Simulation summary

With optB88-vdW, we obtain for TaV2Ni (Ama2) (remark: doubtful: it includes the strain energy of another functional's geometry) an energy of mixing from Ta3Ni and V3Ni in the Pm-3n structure of 25.83 meV/atom.